Computed values

compound  system  functional  remark  result
amorphous In-Ga-Zn oxide (In:Ga:Zn = 4:1:1)  In atom (bonded to 5 O; 2.72 Å from the defect) at interstitial H (charge +1; as a hydroxyl; nearest metals Ga at 2.4 Å, In at 2.7 Å, In at 2.7 Å, Ga at 2.9 Å and Ga at 3.1 Å)  r2SCAN  such values missed their lab check, which had only other elements; a learned potential made the glass  ¹¹⁵In quadrupolar coupling constant C_Q -130 MHz; quadrupole asymmetry parameter η 0.66
amorphous phase of InGaZnO4 (270 K/ps quench)  In atom (bonded to 5 O at 2.08 to 2.18 Å), defect-free, melt-quenched sample 5  r2SCAN  such values missed their lab check, which had only other elements; a learned potential made the glass  ¹¹⁵In quadrupolar coupling constant C_Q 222 MHz; quadrupole asymmetry parameter η 0.68
a-InGaZnO (In:Ga:Zn = 2:2:1)  In atom (neighbours O at 2.11, 2.12, 2.17, 2.34 and 2.39 Å; H at 1.89 Å; nearest metal Zn at 2.94 Å; 1.89 Å from the defect) at interstitial H (charge -1; as H on metal; nearest metals In at 1.9 Å, In at 2.0 Å, In at 2.2 Å, Zn at 2.9 Å and Ga at 3.2 Å)  HSE06 on r2SCAN geometries  such values missed their lab check, which had only other elements; a learned potential made the glass; usually not the lowest form at this charge  ¹¹⁵In quadrupolar coupling constant C_Q -177 MHz; quadrupole asymmetry parameter η 0.59
amorphous In-Ga-Zn oxide (In:Ga:Zn = 2:1:3)  In atom (bonded to 5 O; to 6 O without the defect; 2.51 Å from the defect) at an O vacancy holding one H (charge +1; as H on metal; the missing O was bonded to 1 In and 2 Zn; nearest metals Zn at 2.0 Å, Zn at 2.2 Å, In at 2.5 Å, Zn at 3.0 Å and In at 3.1 Å)  r2SCAN  such values missed their lab check, which had only other elements; a learned potential made the glass  ¹¹⁵In quadrupolar coupling constant C_Q -363 MHz; quadrupole asymmetry parameter η 0.37
a-InGaZnO (In:Ga:Zn = 3:1:2)  In atom (bonded to 5 O at 2.08 to 2.23 Å) (the higher in coupling of 2 such), defect-free, melt-quenched sample 1  LAK on r2SCAN geometries  such values missed their lab check, which had only other elements; a learned potential made the glass  ¹¹⁵In quadrupolar coupling constant C_Q 251 MHz
amorphous In-Ga-Zn oxide (In:Ga:Zn = 10:1:1)  In atom (bonded to 5 O; 3.85 Å from the defect) at interstitial H (charge +1; as a hydroxyl; nearest metals In at 2.6 Å, In at 2.7 Å, In at 2.8 Å, Ga at 3.0 Å and In at 3.2 Å)  LAK on r2SCAN geometries  such values missed their lab check, which had only other elements; a learned potential made the glass; the sign means little, as η is near 1  ¹¹⁵In quadrupolar coupling constant C_Q 313 MHz
a-InGaZnO (In:Ga:Zn = 1:1:2)  In atom (bonded to 6 O at 2.10 to 2.28 Å) (the lower in coupling of 2 such), defect-free, melt-quenched sample 6  HSE06 on r2SCAN geometries  such values missed their lab check, which had only other elements; a learned potential made the glass  ¹¹⁵In quadrupolar coupling constant C_Q -123 MHz
a-InGaZnO (In:Ga:Zn = 2:1:2)  In atom (bonded to 6 O at 2.14 to 2.27 Å), defect-free, melt-quenched sample 4  r2SCAN  such values missed their lab check, which had only other elements; a learned potential made the glass  ¹¹⁵In quadrupolar coupling constant C_Q 115 MHz; quadrupole asymmetry parameter η 0.64